Calculated properties

mBEEF predicts that the (100) surface of BaPd2InAl [P4/nmm] (9.1 Å film) has a WF of 3.38 eV.
HSE06+D3(BJ) predicts that a two-dimensional (2D) nanosheet of NbSn2S4Se2 [No. 12] (1 layer) (remark: doubtful) has a WF of 5.63 eV.